First-principles data

The etch step (*N)SiF3 + HF(g) → *NH + SiF4(g) (HF breaking the last Si-N back bond, with a neighbouring group of the surface as the proton's relay; once the site has reacted with 2 HF; the site also has a dative bond to *NH2) on β-Si$_3$N$_4$(10-10) with NH$_2$ and NH coverages of 4.5 and 4.5 nm⁻² (computational cell spanning 1.32 nm² in the surface plane) was studied in transition-state theory on rev-vdW-DF2//r2SCAN+rVV10 (remark: r2SCAN+rVV10 missed its lab check on barriers), where its log10 of the elementary-step rate per free surface site in s⁻¹ from the gas at p = 1 Torr and T = 250 °C equals -0.6, its log10 of the elementary-step rate per free surface site in s⁻¹ from the gas at p = 1 Torr and T = 600 °C equals 1.9, its log10 of the rate constant in s⁻¹ for reaction from the adsorbed state at 25 °C equals -8.2, its log10 of the rate constant in s⁻¹ for reaction from the adsorbed state at 250 °C equals 2.1 and its log10 of the rate constant in s⁻¹ for reaction from the adsorbed state at 600 °C equals 7.6.

The etch step (*O)2SiF2 + F(g) → (*O)SiF3 + *O• (F• breaking the Si-O back bond, from the Si side) on α-quartz SiO$_2$(0001) surface with a coverage of 9.7 F per nm² (simulation cell with a 1.44 nm² cross-section parallel to the surface) was studied in transition-state theory on HSE06-D3(BJ)//r2SCAN+rVV10 with a ωB97M-V cluster correction (remark: r2SCAN+rVV10 missed its lab check on barriers; semilocal DFT tends to lower or remove radicals' barriers), where its log10 of the gas-surface reaction rate per open site in s⁻¹ at 1 Torr and 25 °C, gas phase as the initial state equals -11.1, its log10 of the gas-surface reaction rate per open site in s⁻¹ at 1 Torr and 250 °C, gas phase as the initial state equals -4.7 and its log10 of the gas-surface reaction rate per open site in s⁻¹ at 1 Torr and 600 °C, gas phase as the initial state equals -1.3.